{"formula": "fcc Rh Σ9 (221)[1-10] symmetrical tilt grain boundary with Ni impurity", "case": "area per solute atom of 0.87 nm²", "xc": "DFT (PBEsol)", "remark": "the same calculation in r2SCAN missed its lab check", "E_seg at the most favorable segregation site, relative to a substitutional site in bulk Rh (negative if bound) [eV]": -0.12}